Calculated properties

According to r2SCAN meta-GGA, orthorhombic BaSi2 [Pnma] (at 2 GPa) has a longest distance from Ba to its first shell of neighbours of 3.733 Å and a change in volume of -5.143 %. According to HSE06 hybrid DFT, Sr2Ba2Se3Te [Pmmm] (under biaxial strain of +2% in the (001) plane) has a longest distance from Ba to its first shell of neighbours of 3.395 Å and a strain normal to the (001) plane of -1.360 %.